Simulation summary

tetragonal Ru4GeSi3 (#123), (110) facet, 4.1 Å slab; DFT-PBEsol; density of states within about 0.2 eV of the Fermi energy: 0.866 states/eV per atom
CaCoSi (P4/nmm), (100) surface, 17.4 Å film; hybrid DFT (HSE06); density of states within about 0.2 eV of the Fermi energy: 0.461 states/eV per atom
cubic Nb (#227), (111) facet, 11.0 Å slab; DFT-PBEsol; density of states within about 0.2 eV of the Fermi energy: 0.865 states/eV per atom
hexagonal SnCo (#194), (10-10) facet, 10.0 Å slab; DFT (LDA); density of states within about 0.2 eV of the Fermi energy: 1.163 states/eV per atom
orthorhombic Al2Fe3B2 (#65), (100) facet, 7.2 Å slab; DFT (r2SCAN); density of states within about 0.2 eV of the Fermi energy: 0.403 states/eV per atom; spin polarization around the Fermi energy: -7.53 %; largest atomic spin magnetic moment: 3.028 μB
orthorhombic Ni2Pt (#63); DFT (r2SCAN); density of states within about 0.2 eV of the Fermi energy: 1.112 states/eV per atom; spin polarization around the Fermi energy: -76.15 %; largest atomic spin magnetic moment: 0.892 μB
trigonal In2Mg7 (#162), (10-10) facet, 9.5 Å slab; GAM; density of states within about 0.2 eV of the Fermi energy: 0.480 states/eV per atom
orthorhombic Cu5Rh (#65); DFT-PBEsol; density of states within about 0.2 eV of the Fermi energy: 0.506 states/eV per atom; G_VRH: 56.76 GPa; Young's modulus E in the Hill approximation: 154.5 GPa; Hill-averaged Poisson ratio: 0.361; polycrystalline longitudinal elastic wave velocity vl: 5.136 km/s; transverse sound velocity vt of the polycrystalline aggregate: 2.395 km/s
tetragonal AlAu (#129); DFT (r2SCAN); density of states within about 0.2 eV of the Fermi energy: 0.265 states/eV per atom; avg. Fermi velocity vF: 8.458 10⁵ m/s
monoclinic Ag8Y3 (#12), (001) facet, 10.9 Å slab; DFT (r2SCAN); density of states within about 0.2 eV of the Fermi energy: 0.510 states/eV per atom
tetragonal RhU2C2 (#139), (001) facet, 6.2 Å slab; optB86b-vdW; density of states within about 0.2 eV of the Fermi energy: 1.827 states/eV per atom; spin polarization around the Fermi energy: 68.08 %; largest atomic spin magnetic moment: 1.183 μB
tetragonal InCu3 (#139); hybrid DFT (HSE06); density of states within about 0.2 eV of the Fermi energy: 0.219 states/eV per atom
tetragonal V3S2 (#139), 2D slab, 2L; r2SCAN+rVV10; density of states within about 0.2 eV of the Fermi energy: 0.589 states/eV per atom
tetragonal Co2MoTi3 (#123), (101) facet, 11.4 Å slab; HISS; density of states within about 0.2 eV of the Fermi energy: 0.448 states/eV per atom
CaPtH4, (001) film, about 10 Å thick (on the ordered crystal's own axes), with Br for the outermost H; DFT (LDA); density of states within about 0.2 eV of the Fermi energy: 0.214 states/eV per atom
Al3Cr, slab model of the (0001) surface, ca. 9 Å thick, outermost aluminum exchanged for gallium; DFT (r2SCAN); density of states within about 0.2 eV of the Fermi energy: 0.474 states/eV per atom; spin polarization around the Fermi energy: -19.05 %; largest atomic spin magnetic moment: 3.342 μB
tetragonal PtTa (#123), (101) facet, 18.4 Å slab; DFT-PBEsol; density of states within about 0.2 eV of the Fermi energy: 0.688 states/eV per atom
Sr6Zn5Al (Cmmm), (010) surface, 16.2 Å film; hybrid DFT (HSE06); density of states within about 0.2 eV of the Fermi energy: 0.679 states/eV per atom
tetragonal GaNbZr (#129), (100) facet, 5.7 Å slab; GAM; density of states within about 0.2 eV of the Fermi energy: 1.244 states/eV per atom
Ta2SnSe4 (Imm2); DFT (r2SCAN); density of states within about 0.2 eV of the Fermi energy: 0.359 states/eV per atom
Rh8Cr, slab model of the (100) surface, approximately 8 Å thick, {110} in cubic notation; TM; density of states within about 0.2 eV of the Fermi energy: 1.210 states/eV per atom
tetragonal Zn2NiSc3 (#123), (110) facet, 6.8 Å slab; BEEF-vdW; density of states within about 0.2 eV of the Fermi energy: 1.120 states/eV per atom
orthorhombic Zn2AgPd8 (#71), (001) facet, 11.9 Å slab; r2SCAN+SOC; density of states within about 0.2 eV of the Fermi energy: 0.867 states/eV per atom
tetragonal In2Ti5Sb (#139); DFT-PBEsol; density of states within about 0.2 eV of the Fermi energy: 0.910 states/eV per atom; G_VRH: 62.81 GPa; Young's modulus E in the Hill approximation: 160.2 GPa; stiffness matrix element C11: 168.6 GPa; stiffness matrix element C12: 105.9 GPa; stiffness matrix element C13: 89.06 GPa